HSE06@PBE predicts that the (110) facet of zinc-blende gallium monophosphide [F-43m] (9.7-Å-thick slab) has an E_vac − E_CBM of 4.09 eV. In experiments on it, the electron affinity is 3.45 eV (single crystal, (110) face, cleaved surface, approximate preliminary value, photoemission).